Simulation summary

Lu3ScC2F4 (space group Cm) by PBEsol (remark: doubtful) => hole effective mass (harmonic mean over directions) 0.938 m_e
BiSr2F2 (space group No. 139) by PBEsol => incompressibility 46 GPa
Na2KBO3 (space group No. 59), strontium substitutional on sodium (Sr_Na), sublattice concentration 1/8 by PET-OMat-S (machine-learned potential) => substitutional energy -0.26 eV
Ga10NiLa2 (space group No. 139), (101) surface, 12.7 Å slab by PBEsol => density of states within about 0.2 eV of the Fermi energy 0.315 states/eV per atom
Pd5NiGeSi2 (space group Amm2), (010) surface, 11.3 Å film by HSE03 => theoretical Eg 0.00 eV
BiYNa2Te4 (space group No. 10), lead substitutional on bismuth (Pb_Bi), sublattice concentration 1/4 by r2SCAN => theoretical largest energy gap near the Fermi level 1.753 eV, theoretical energy of the lowest unoccupied state relative to the highest occupied state 0.000 eV
Hf2Zr2S3Se5 (space group P1), neutral S vacancy (site 3 of 3), 24-atom cell, from the pure elements by r²SCAN+D3(BJ) => defect formation enthalpy ΔHf 4.53 eV
TlAuSb (space group No. 33) by r2SCAN => a-axis length 6.651 Å, b 14.63 Å, lattice parameter c 6.610 Å
Ca2PtGe2 (space group C2/m), neutral Ge-on-Pt antisite, 30-atom cell, from the pure elements by PET-OMat-S (machine-learned potential) => defect formation enthalpy ΔHf 1.38 eV
Ni2CoNaO6 (space group No. 12) by HSE06 => theoretical Eg 2.93 eV
SnPdHf (space group No. 186) by r2SCAN => density of states within about 0.4 eV of the Fermi energy 0.221 states/eV per atom
HfCo2Si2 (space group No. 139), antimony substitutional on cobalt (Sb_Co), sublattice concentration 1/10 by rev-vdW-DF2 => density of states within about 0.4 eV of the Fermi energy 0.573 states/eV per atom
AcCsSSe (space group No. 160), (11-20) surface, 4.5 Å slab by sX-LDA => electron affinity 2.41 eV
AlRuCaBaO6 (space group No. 216) by LDA (VWN) (remark: not the ground state) => density of states within about 0.4 eV of the Fermi energy 0.430 states/eV per atom, spin polarisation in the vicinity of the Fermi level 0.39 %, highest spin magnetic moment among all atomic sites 1.041 Bohr magnetons
Cu3Ni, (001)-oriented film, ~13 Å thick ({10-10} of the parent hexagonal lattice), outermost Cu replaced by Ag by r2SCAN => theoretical Eg 0.00 eV
HfB12 (space group Fm-3m), (001) surface, 3.7 Å film by TM => E_surf 4.04 J m⁻²